Calculations on an AlN/AlxGa1−xN (x = 0.625) heterostructure on a (0001) AlN substrate with HSE06 + SOC yield an electron barrier from the first layer into the second layer of -0.644 eV, a computed band gap Eg of the first layer of 5.636 eV and a computed band gap Eg of the second layer of 4.692 eV.
Calculations on an InxAl1−xAs (x = 0.8125)/InAs1−xPx (x = 0.375) heterostructure on a (001) InAs substrate with HSE06 + SOC yield an electron barrier from the first layer into the second layer of -0.070 eV, a hole barrier from the first layer into the second layer of 0.038 eV, a computed band gap Eg of the first layer of 0.589 eV and a computed band gap Eg of the second layer of 0.558 eV.
Calculations on a GaAs/AlxGa1−xAs (x = 0.125) heterostructure on a (001) Al0.6875Ga0.3125As substrate with HSE06 + SOC yield an electron barrier from the first layer into the second layer of 0.061 eV, a hole barrier from the first layer into the second layer of 0.077 eV, a computed band gap Eg of the first layer of 1.281 eV and a computed band gap Eg of the second layer of 1.419 eV.
Calculations on an In0.0625Ga0.9375As0.0625Sb0.9375/InAs heterostructure on a (001) GaSb substrate with HSE06 + SOC yield an electron barrier from the first layer into the second layer of -0.740 eV, a hole barrier from the first layer into the second layer of 0.552 eV, a computed band gap Eg of the first layer of 0.451 eV and a computed band gap Eg of the second layer of 0.263 eV.
Calculations on AlAs0.8125P0.1875/Ge on GaAs(110) with HSE06 + SOC (remark: this method failed a lab check: barrier for electrons) yield an electron barrier from the first layer into the second layer of 0.063 eV.
With a dielectric-dependent hybrid + SOC, we obtain for a PbHfO3/KTaxNb1−xO3 (x = 0.25) heterostructure on a (001) PbHfO3 substrate (remark: this method failed a lab check: barrier for electrons) an electron barrier from the first layer into the second layer of -1.119 eV.
Calculations on a CdSe/InAs heterostructure on a (110) InAs substrate with HSE06 + SOC (remark: this method failed a lab check: barrier for electrons) yield an electron barrier from the first layer into the second layer of -0.281 eV.
Calculations on a GaAs1−xSbx (x = 0.5)/InxAl1−xAs (x = 0.5) heterostructure on a (001) InP substrate with HSE06 + SOC yield an electron barrier from the first layer into the second layer of 0.022 eV, a hole barrier from the first layer into the second layer of 0.666 eV, a computed band gap Eg of the first layer of 0.741 eV and a computed band gap Eg of the second layer of 1.429 eV.
With HSE06 + SOC, we obtain for a Si1−xGex (x = 0.28125)/Si heterostructure on a (001) Si substrate an electron barrier from the first layer into the second layer of -0.089 eV, a hole barrier from the first layer into the second layer of 0.297 eV, a computed band gap Eg of the first layer of 0.915 eV and a computed band gap Eg of the second layer of 1.123 eV.
With a dielectric-dependent hybrid + SOC, we obtain for a PbHfxGe1−xO3 (x = 0.5)/BaHfxTi1−xO3 (x = 0.5) heterostructure on a (001) NdScO3 substrate (remark: this method failed a lab check: barrier for electrons) an electron barrier from the first layer into the second layer of 0.167 eV.
With HSE06 + SOC, we obtain for an AlxGa1−xN (x = 0.875)/AlN heterostructure on a (10−10) Al0.8125Ga0.1875N substrate an electron barrier from the first layer into the second layer of 0.223 eV, a computed band gap Eg of the first layer of 5.249 eV and a computed band gap Eg of the second layer of 5.583 eV.
With HSE06 + SOC, we obtain for In0.875Ga0.125As0.4375P0.5625/InAs0.6875P0.3125 on InAs0.6875P0.3125(110) an electron barrier from the first layer into the second layer of -0.026 eV, a hole barrier from the first layer into the second layer of -0.054 eV, a computed band gap Eg of the first layer of 0.685 eV and a computed band gap Eg of the second layer of 0.606 eV.